Crystal	Symmetry	Method	Reciprocal of the direction-averaged inverse hole effective mass [m0]
PbLaAlO4	I4mm	r2SCAN	0.644